Computed values

| compound | symmetry | method | computed bandgap energy [eV] |
|---|---|---|---|
| Sr2MnSnO6 | I4/m | PBEsol | 0.77 |